Calculated properties

A gain peak (mostly the symmetric N-C stretch of CH3 bonded to N) in the infrared difference spectrum (after less before, reacting groups only, field normal to the surface, 20 cm-1 line width) of the step SiMe3(NMe2) → SiMe3* + NMe2* on clean Si(100)-p(2×2) with buckled dimers (slab model with a cell area of 1.2 nm²) was studied in r²SCAN+rVV10 (remark: the product may have lower forms), where its harmonic wavenumber equals 999 cm-1.
The band of the Hf-O stretch of O bonded to C and Hf (2 modes per cell) at the reacting site after the step O-H* + Hf(OMe)4 → O-Hf(OMe)3* + MeOH on α-cristobalite SiO₂(101) surface with 4.9 single silanol groups per nm² (slab model with a cell area of 1.6 nm²) was studied in DFT-PBEsol (remark: such values missed their lab check in r2SCAN+rVV10; the product may have lower forms; less sure, as it couples to atoms that were held), where its harmonic wavenumber (intensity-weighted mean) equals 475 cm-1.